Calculations on the (001) surface plane of Ti2Co7 (space group Fmmm) (d_slab = 11.6 Å) with SevenNet-l3i5 (machine-learned potential) yield a surface energy γ of 1.89 J m-2.

Calculations on the (010) surface plane of Hf3Ti2C2N3 (space group Imm2) (d_slab = 6.7 Å) with HSE12 yield a workfunction of 2.60 eV.

Calculations on a neutral Co vacancy in Ta4FeCo (space group I422) (24-atom cell, from the pure elements) with DFT-r2SCAN yield a defect formation energy of 2.69 eV.

With DFT-HSE06, we obtain for Sr2Pt4Ga3Sb (space group P-4m2) a density of electronic states g(E) within roughly 0.4 eV on either side of the Fermi level of 0.314 states/eV per atom.

Calculations on LuLi4Ag (space group P6/mmm) with PET-OMAD-S (machine-learned potential) yield a V/N of 18.9 A^3/atom.

With DFT-PBEsol, we obtain for the (010) surface plane of B3PAsSb (space group Cm) (d_slab = 8.5 Å) an ionization potential (IP) of 5.28 eV.

Calculations on the (11-20) surface of Mo2C (space group R-3m) (8.9 Å film) with DFT-HSE06 yield a workfunction of 3.96 eV. In the lab, Mo2C (phase not stated) shows a work function of 4.74 eV.

Calculations on Bi2Sb4SeTe8 (space group Cm) with r²SCAN+D3(BJ) yield a ΔHf of -0.19 eV per atom.

With HSE06+D3, we obtain for a nanosheet of GaAlS3 (space group Cmc21) (1-layer slab) an energy of cleavage of 0.25 J m-2.

With MACE-MPA-0 (machine-learned potential), we obtain for Ti substituting for Hf (site 1 of 3) in Hf5C4N (space group C2/m) (1 in 15) a substitutional energy of 0.64 eV.

Calculations on NiCuTe (space group P4/nmm) with DFT-r2SCAN yield a ΔHf of -0.05 eV per atom.

With DFT-PBEsol, we obtain for Rh4Ni5 (space group I4/mmm) a lowest zone-center optical phonon frequency (negative if imaginary) of 152.5 cm⁻¹.

Calculations on Te substituting for Se in a sheet of Ta2BSe2 (1 in 14) with r²SCAN+D3(BJ)-ATM yield a density of electronic states g(E) within roughly 0.4 eV on either side of the Fermi level of 0.319 states/eV per atom.

With r²SCAN+rVV10, we obtain for TaMoS3Te (space group P2/m) a calculated band gap of 0.00 eV.

Calculations on the (100) surface plane of NbPd4 (space group I4/m) (d_slab = 15.6 Å) with r²SCAN+rVV10 yield a workfunction of 4.48 eV.

Calculations on the (001) surface plane of ordered Ta0.8Nb0.2 (space group I4/m) (d_slab = 6.6 Å) with r²SCAN+SOC yield a workfunction of 3.79 eV.

With DFT-r2SCAN, we obtain for the (101) surface plane of Zr5Al3 (space group I4/mcm) (d_slab = 12.0 Å) a density of electronic states g(E) within roughly 0.2 eV on either side of the Fermi level of 1.154 states/eV per atom.

Calculations on BaSrCa2Bi2S (space group Fmm2) with DFT (LDA) (remark: doubtful: it includes the strain energy of another functional's geometry) yield a mixing enthalpy with respect to I4/mmm Sr2Ca2Bi2S and I4/mmm Ba2Ca2Bi2S of 1.045 meV/atom.

With LMBJ, we obtain for N substituting for O (next to 2 Ca and 4 Sr) in SrCaO2 (space group P4/mmm) (1 in 16) a total spin moment ms of the cell of 1 μ_B and a largest atomic spin magnetic moment of 0.684 μ_B.

With AM05, we obtain for the (0001) surface of YF3 (space group P-3c1) (6.9 Å film) an electron affinity of 1.24 eV.

With DFT-HSE06, we obtain for the (010) surface of Ta3Mo (space group P21/m) (9.2 Å film) a workfunction of 4.87 eV.

With DFT-HSE06, we obtain for the (010) surface plane of W2TiVO8 (space group Imm2) (d_slab = 10.1 Å) (remark: doubtful: it includes the strain energy of another functional's geometry) a surface energy γ of 0.28 J m-2.

Calculations on the (100) surface of Sr2CuOsO6 (space group I4/m) (8.0 Å film) with SevenNet-0 (machine-learned potential) yield a surface energy γ of 0.62 J m-2.

With r²SCAN+D3(BJ)-ATM, we obtain for a neutral Pd vacancy (site 3 of 5) in NbPd14Zn (space group P4/mmm) (32-atom cell, from the pure elements) a defect formation energy of 1.66 eV.

Calculations on Rh substituting for Ni in Ni (space group Fm-3m) (1 in 27) with DFT-PBEsol yield a substitutional energy of 0.19 eV.

With DFT-HSE06, we obtain for the (11-20) surface of BaSrTe2 (space group R-3m) (9.6 Å film) a mean NN distance of 3.276 Å, a film thickness measured between the outermost atomic centers of 7.359 Å and a separation of the closest pair of atoms of 3.199 Å.

With DFT-PBEsol, we obtain for 1T-TiTe2 (space group P-3m1) a density of electronic states g(E) within roughly 0.2 eV on either side of the Fermi level of 0.492 states/eV per atom and a mean Fermi speed of 4.110 10⁵ m/s.

Calculations on Hf substituting for Sc (14-fold site) in Sc2Pd (space group Fd-3m) (1 in 16) with r²SCAN+SOC yield a substitutional energy of 0.39 eV.

With DFT-PBEsol, we obtain for neutral antisite aluminum on the titanium sublattice (next to 2 Al, 4 Au and 6 Ti) in Ti5Au2Al (space group I4/mmm) (pure-element reservoirs, 32-atom supercell) a defect formation energy of -0.01 eV.

Calculations on the (110) surface of ZrPd5Zn4 (space group P4/mmm) (8.5 Å film) with HSEsol yield a calculated band gap of 0.00 eV.

With SevenNet-l3i5 (machine-learned potential), we obtain for a neutral I vacancy (next to 1 Rb and 5 Tl) in RbTl3I4 (space group Cmmm) (32-atom cell, from the pure elements) a defect formation energy of 1.58 eV.

With PET-OMAD-S (machine-learned potential), we obtain for germanium substituting for rhodium in B2 RhAl (1/32 substitution) a substitutional energy of 3.29 eV.